First-principles data

- Rb₂AuCl (space group Fm-3m, #225), fixed Cs₂AuCl cell: EV93 computed band gap 3.63 eV
- BaMnWO₆ (space group P312, #149), uniaxial [11-20] strain of -2%: DFT-HSE06 computed band gap 3.77 eV
- LaCu₃Al₂ (space group P6/mmm, #191): DFT-PBEsol computed band gap 0.00 eV
- ZrCoNiSi₂ (space group I-4m2, #119), uniaxial [001] strain of -2%: DFT-HSE06 computed band gap 0.00 eV
- Ga₃Al₂Bi₂Sb₃ (space group C2, #5): DFT-HSE06 computed band gap 0.50 eV
- ReRh3 (space group P63/mmc): DFT-PBEsol computed band gap 0.00 eV
- TaW₂Nb₂ (space group I4/mmm, #139): LDA (VWN) computed band gap 0.00 eV
- SbGaS₃ (space group R3c, #161): DFT-HSE06 computed band gap 1.14 eV
- InBr₂I (space group P-1, #2), under 2 GPa pressure: Hartree-Fock computed band gap 9.35 eV
- spinel zinc gallium oxide (space group Fd-3m, #227), uniaxial [111] strain of -1%: DFT-HSE06 computed band gap 4.42 eV
- In₂GaAlN₄ (space group R3m, #160): PBEsol+D3 computed band gap 0.57 eV
- full-Heusler TiNi₂In: LAK computed band gap 0.00 eV